{"formula": "MgZr3Zn2NiAl2", "sg": "Amm2", "xc": "PET-OMat-S (machine-learned potential)", "VRH shear modulus G [GPa]": 53.85, "Hill Young's modulus EH [GPa]": 137.2, "Voigt-Reuss-Hill Poisson ratio ν_VRH": 0.275, "vL (polycrystal) [km/s]": 5.515, "polycrystalline shear wave velocity [km/s]": 3.075, "θD from elastic constants [K]": 392.3}
{"formula": "Al₂In₂PSb₃", "sg": "R3m, rhombohedral", "case": "-2% biaxial strain in the (0001) plane", "xc": "PET-OMat-S (machine-learned potential)", "frequency of the lowest Γ-point optical mode (negative values denote imaginary frequencies) [cm-1]": 26.46}
{"formula": "HgZn₂Te₃", "sg": "I2₁2₁2₁, orthorhombic", "xc": "mBEEF", "density of states N(E) averaged over approximately EF ± 0.4 eV [states/eV per atom]": 0.054}
{"formula": "SnAuHf", "sg": "F4̄3m, cubic", "xc": "r2SCAN", "E_f [eV per atom]": -0.27}
{"formula": "Hf2ZrSe4Te2", "sg": "P3m1", "xc": "rVV10", "stiffness matrix element C33 [GPa]": 42.59, "stiffness matrix element C44 [GPa]": 11.16, "Voigt-Reuss-Hill Poisson ratio ν_VRH": 0.242}
{"formula": "TiAg₂K₂Se₄", "sg": "C222, orthorhombic", "xc": "PBEsol", "static dielectric constant": 11.6}
{"formula": "CdCu₂SiSTe₂Se", "sg": "Cm, monoclinic", "case": "+3.6% shear strain between [100] and [010]", "xc": "r2SCAN", "strain energy [meV atom⁻¹]": 1.559, "shear stress σs [GPa]": 0.574}
{"formula": "pyrochlore scandium pyrosilicate", "case": "-3% biaxial strain in the (111) plane", "xc": "r²SCAN+D3(BJ)-ATM", "strain energy [meV atom⁻¹]": 28.07, "avg. in-plane stress (+ = tension) [GPa]": -17.25}